DFT results

With r2SCAN, we obtain for Ta6V8Ge3C10As3 (Pm) a formation energy of -0.54 eV/atom.
With the study of adsorption in HSE06+D4 (starting from r²SCAN's structures), we obtain for the Ni4RhGaAl4(11-20) surface (R3m, No. 160) an adsorption energy of H by HSE06+D4 of -0.50 eV.
With r2SCAN, we obtain for Ba2FePdCuZnAs4 (Pccm, No. 49) a magnetic moment of 0.33 μB/atom.
Calculations on La4HfN5 (R-3m) with r2SCAN yield a magnetic moment of 0.00 μB/atom.